compound	space group	case	theory	remark	result
polar orthorhombic (Pca21) HfO2 with Er on 6.25% of the cation sites and compensating vacancies on 1.56% of the O sites	-	(111) film at -2% biaxial strain, one quasi-random Hf30Er2O63 cell, uniform polarization reversal through the tetragonal structure	r²SCAN+rVV10	this method missed its lab check; real films switch at far lower fields	intrinsic coercive field from the maximum slope of the switching path, forward 12.8 MV/cm; intrinsic coercive field from the maximum slope of the switching path, backward 11.0 MV/cm
H₂ adsorbed on Al-terminated Al₃Ti(110) with 17.1 × 10¹⁴ atoms/cm² of predeposited Al	-	lateral cell area: 1.4 nm²	optB88-vdW//rev-vdW-DF2	the same calculation in rev-vdW-DF2 missed its lab check on clean surfaces	adsorption energy ΔE_ads (exothermic negative) -0.05 eV; change in adsorption energy relative to the clean surface (positive = weaker binding) 0.01 eV
iridium monosilicide	Pnma, orthorhombic	Pd diffusion by exchange with a vacancy, Si-substitutional, in a pair with V_Si, axes chosen so that c > a > b	RPBE on r²SCAN geometries	not checked against measurements	vacancy–solute binding energy, positive for attraction 0.48 eV
Ta_Si at the (211) twin boundary in C11b WSi₂	-	1 solute atom per 0.85 nm²	RPBE	not checked against measurements	solute-induced change in the work of separation per solute atom in the Rice-Wang model, lowest-energy site on either fracture surface (negative = embrittling) 0.59 eV
bare Cu(111)	-	Si atom (bonded to 3 O and C) of intact adsorbed SiMe(OMe)3, coverage 1.14 per nm²	r²SCAN on r²SCAN+rVV10 geometries	the hole is probably overscreened in this small cell	q_Bader(Si) with the core hole (hole charge included) 2.97 e; ΔN_Bader of the adsorbate (core-hole state minus ground state, overestimates charge transfer) 0.36
silicon dioxide	P4₂/mnm, tetragonal	rutile-type, tension parallel to [110] (other stress components fully relaxed)	r2SCAN meta-GGA	-	true stress σ at a tensile strain of 1% 5.63 GPa; true stress σ at a tensile strain of 2.5% 13.0 GPa
single Co adatom at a triangular-microfacet step edge (B step) on the (0001) face of Ru	-	-	DFT (PBEsol)	the same calculation in r2SCAN+rVV10 missed its lab check on barriers	terrace hopping barrier, upper terrace 0.336 eV; hopping activation energy along the base of the step 0.539 eV; descent saddle-point energy for the hop mechanism, relative to the upper-edge adsorption site 0.641 eV; ES barrier for descent by hopping, E_saddle(step) − E_saddle(terrace) 0.469 eV; downhill exchange barrier at the step, from the upper edge 0.843 eV; additional step-edge barrier for exchange descent, taken as descent saddle energy minus terrace saddle energy 0.671 eV
β-Si3N4(0001) with 6.0 OH and 6.0 NH per nm²	-	band of the N-H stretch of hydrogen-bonded NH bonded to two Si (one mode per cell) at the reacting site after the step O-H* + Hf(NMe2)4 → O-Hf(NMe2)3* + HNMe2, 1.5 nm² cell	rev-vdW-DF2	not checked against measurements; the product may have lower forms	out-of-plane IR intensity per cell 36 km/mol
hydroxylated β-Ga2O3(010), with 5.8 terminal OH and 5.8 bridging OH per nm²	-	etch step *Ga + *OH + HF(g) + HF(g) → *Ga-F + HF(g) + H2O(g) (HF turning OH into H2O, with a second HF as the proton's relay), 1.37 nm² cell	r²SCAN+rVV10	-	vacuum-referenced highest occupied eigenvalue of the slab prior to the step -6.92 eV; lowest unoccupied level of the slab relative to the vacuum level before reaction -3.52 eV; position of the slab's highest occupied electronic level after the step and loss of any gaseous product (vacuum level set to zero) -7.05 eV; E_LUMO − E_vac of the slab (after the step, any gaseous product desorbed) -3.76 eV
elementary step AlH₂(ads) + CuI(ads) → AlH₂I(ads) + Cu(ads) on θ-CuAl₂(101) (Al/Cu termination)	-	-	harmonic transition-state theory on optB88-vdW//rev-vdW-DF2	the same calculation in rev-vdW-DF2 missed its lab check on barriers	log₁₀(k_1/s⁻¹), forward step, per site with θ = 1 for each adsorbed reactant, T = 200 °C 9.9; log₁₀(k_1/s⁻¹), forward step, per site with θ = 1 for each adsorbed reactant, T = 300 °C 10.3; log₁₀(k_1/s⁻¹), forward step, per site with θ = 1 for each adsorbed reactant, T = 400 °C 10.5; log10 of the reverse rate constant in s⁻¹ at 300 °C, per site at unit coverages 11.1
amorphous Si4O5N2	-	reaction Si-O + HBr → Si-Br + H-O of one molecule with one Si-O bond, at one 1.62 Å bond picked for a low transition state, with the attacked Si bonded to 2 O and 2 N, and the leaving O to 2 Si at an angle of 132° to the bond	PBE0-D3(BJ) on r²SCAN+rVV10 geometries	not checked against measurements; a learned potential made the glass	energy of the pre-reaction complex relative to the gas-phase molecule and the bare glass -0.44 eV
tantalum metal	Im3̄m, cubic	random distribution of Mo on the Ta sublattice, defect-to-lattice-site ratio 6.0:100	LDA on PBEsol geometries	-	density of states at the Fermi level 1.1 states/(eV atom)
AlPd	P2₁3, cubic	O-vacancy pair (Oᵢ–V_Al)	LAK + defect scattering theory	not checked against measurements; only metastable, as the same atoms are lower as a pair	dilute-limit defect resistivity per at.% 61.7 μΩ cm per at.%
pristine (1̄11) facet of m-ZrO₂	-	Ti atom (in Cl3Ti; bonded to 3 Cl, and to 2 O of the surface) of the adsorbed product of the step TiCl3* → TiCl2* + Cl* (earlier: TiCl4 dissociates at its bond to Cl), 0.75 nm⁻² coverage	PBEsol ΔSCF on r²SCAN+rVV10 geometries	its lab check passed, but had no case like this; its calibration, in a metal, may not carry over; the product may have lower forms; less sure, as electrons probably drifted into a level that the hole pulls down; less sure for a transition metal in a compound	binding energy E_b of the titanium 2p3/2 level with respect to the vacuum level of the surface without adsorbates (calibrated to one measured line) 462.45 eV
rutile stannic oxide	P4₂/mnm, tetragonal	Re-for-Sn substitution, total magnetic moment 1 μB for q = +2 and 2 μB for q = +1	r2SCAN meta-GGA	such barriers missed their lab check, and real ones can be far lower	E_b,n (classical, CC diagram, q = +2 before capture) 0.00 eV; activation barrier for capture of an electron at charge +2, Marcus model 0.00 eV; classical thermal barrier for hole capture from the 1D configuration-coordinate model, starting charge state +1 0.06 eV; hole capture barrier from Marcus theory (initial charge state +1) 0.06 eV
amorphous indium gallium oxide with an atomic In:Ga ratio of 1:5	-	O atom (bonded to 3 Ga; 2.92 Å from the defect) at an O vacancy holding one H (charge -1; as H on metal; the missing O was bonded to 3 Ga; nearest metals Ga at 1.8 Å, Ga at 1.8 Å, Ga at 2.6 Å, Ga at 3.4 Å and Ga at 3.5 Å)	r2SCAN meta-GGA	such values missed their lab check; a learned potential made the glass; metals trap two of the electrons, and in HSE06 such forms are almost never as stable as charge +1; includes a lasting rearrangement of the glass	¹⁷O quadrupole coupling C_Q (eQV_zz/h) 5.72 MHz; asymmetry parameter η of the electric field gradient tensor 0.52
the reaction PtF6(g) + 3 Zn(C2H5)2(g) → Pt(s) + 3 Zn(g) + 6 C2H4(g) + 6 HF(g)	-	-	RPBE//rev-vdW-DF2	this method missed its lab check, putting depositions too far uphill	reaction energy (electronic) -3.15 eV; Gibbs free energy change at 200 °C for gaseous reactants and products each at 1 bar -10.47 eV; Gibbs free energy change at 300 °C for gaseous reactants and products each at 1 bar -11.90 eV; Gibbs free energy change at 400 °C for gaseous reactants and products each at 1 bar -13.32 eV
theta-TaN(0001) terminated by Ta	-	ordered monolayer of the carboxylic acid C7H6O2 (R-COOH → RCOO* + ½ H2, R = phenyl), molecular coverage 4.48 nm⁻², 2 per periodic cell	r²SCAN+rVV10 on rev-vdW-DF2 geometries	this kind of calculation missed its lab check; such changes were mostly too negative; a carboxylate has bent over, and binds through its carbon too; a packing with broken molecules is lower, so the layer may not last	work-function modification Δϕ due to the coating -1.81 eV
P diffusion along the coincidence interface of Cu(111) with β-Si3N4(0001)	-	matched at 9:1 surface cells, rotated by 0°, Si3N4 strained by -0.3% and -0.3%	r2SCAN meta-GGA	this method missed its lab check; an idealized interface	segregation energy relative to the most stable site in bulk Cu (negative = favourable) -0.53 eV
Sb_Ti defect at a depth of 0.6 Å in Si/Ti-terminated C54-TiSi₂(131)	-	shortest axis a, longest axis c, antimony relaxes out of the lattice site	BEEF-vdW on rescaled rev-vdW-DF2 geometries	the same calculation in rev-vdW-DF2 missed its lab check on pure metals	substitution energy E_sub with SbH₃ gas minus 3/2 H₂ as the Sb reservoir and solid Ti as the Ti reservoir 0.75 eV; E_segr from a like site at 4.6 Å depth to this site (negative if exothermic) -2.61 eV
amorphous GeS2	-	reaction Ge-S + NH3 → Ge-NH2 + H-S of one molecule with one Ge-S bond, at one 2.14 Å bond picked for a low transition state, with the attacked Ge bonded to 3 S, and the leaving S to 2 Ge at an angle of 100° to the bond	PBE0-D3(BJ) on r²SCAN+rVV10 geometries	a learned potential made the glass; the attacked bond doesn't fully break	computed band gap E_g at Γ for the transition structure 3.15 eV; computed zone-center band gap of the reacted supercell 3.14 eV
CH₂CH* → C₂H₂* + H* on Co/Si-terminated CoSi₂(110)	-	-	harmonic transition-state theory on RPBE//rev-vdW-DF2	-	log10(k_1/s⁻¹), forward step, T = 200 °C 5.4; log10(k_1/s⁻¹), forward step, T = 300 °C 6.7; log10(k_1/s⁻¹), forward step, T = 400 °C 7.6; log10 of the reverse rate constant in s⁻¹ at 300 °C, per site at unit coverages 8.0
bare monoclinic HfO2(-111)	-	one impact of a neutral 25 eV O atom, incident along the normal, aimed at a point 0.1 Å from the highest Hf atom, on a line that passes 1.69 Å from O at the top and 0.10 Å from Hf 0.9 Å below the top, slab at 0 K, at the moment of the greatest force on the projectile	PBEsol on r²SCAN geometries	not checked against measurements; one trajectory, not a mean	system potential energy measured from that of the unperturbed target and the free projectile 21.32 eV
near-interface N dangling bond back-bonded to three Ga atoms in HfO2/GaN(0001)	-	1.2 Å into the GaN from interface 2, the N face, (000-1), of GaN against HfO2, total charge 0, reaction: N• + H2 → N-H + H	r2SCAN meta-GGA	one path at one site in one model; the released atom ends up bonded, not free; the products have a lower arrangement; not checked against measurements	final-state energy relative to the isolated neutral dangling bond and gas-phase H₂ -1.11 eV